With r²SCAN+SOC, we obtain for electrons in Sr2YSbO6 [P21/c] a thermoelectric power at 900 K and a carrier density of 1e+18 cm⁻³ of -625 uV/K, a thermoelectric power at 900 K and a carrier density of 1e+19 cm⁻³ of -429 uV/K, a thermoelectric power at 900 K and a carrier density of 1e+20 cm⁻³ of -252 uV/K and a thermoelectric power at 900 K and a carrier density of 1e+21 cm⁻³ of -115 uV/K.